Compound  Theory  Energy from the start [eV]
Si: silicon with 2 B added and 1 Si removed, structure 86a563  r2SCAN  -0.91